When interstitial Ag at the 90° Shockley partial in Ge (Fd-3m) (Burgers vector 1/6⟨112⟩, line along ⟨110⟩, glide plane (111), core structure: glide set, with the double-period reconstruction, one defect per 16.1 Å of line) is calculated with r2SCAN, the distance from Ag to its nearest atom (at the core, charge +1) is 2.59 Å, the Löwdin charge of Ag (at the core, charge +1) is 0.74 e, the distance of its best site from the core's centre (charge +1) is 1.6 Å and the excess Voronoi volume of its best site in the clean core (charge +1) is 2.1 %.